r²SCAN+rVV10 gives monoclinic CsCdZnCl₅ (C2/c) an energy separation between the two highest valence bands of 0.01 eV.

r²SCAN gives rhombohedral Ta₂V₃Ga (R3̄m) a bulk elastic modulus of 197 GPa.

r²SCAN+U predicts that orthorhombic MnIrO₄ (Cmmm) has a μ_Mn of 3.08 μ_B and a μ_Ir of -0.56 μ_B.

r²SCAN predicts that cubic AgIn₇ (Fm3̄m) has a L* value of 96, a colour parameter a* of 0.00, a CIE b* of 1 and a chroma C* of 1.

r²SCAN+rVV10 predicts that rhombohedral GaPBr (R3̄m) has a mh (∥ ab) of 0.72 mₑ and an effective hole mass along the crystallographic c axis of 2.7 mₑ.

r²SCAN predicts that Pa2MgIr2 (P4/mbm) has a PDOS(EF) of protactinium 6d orbitals per eV per atom of Pa of 0.80, a PDOS(EF) of protactinium 5f orbitals per eV per atom of Pa of 1.25 and a PDOS(EF) of iridium 5d orbitals per eV per atom of Ir of 0.14.

r²SCAN predicts that trigonal Sm₂O₂Se (P3̄m1) has an energy separation between the two highest valence bands of 0.00 eV.

HSE predicts that K4VBr6 (R-3c) has a theoretical minimum vertical gap between the valence and conduction bands of 4.23 eV.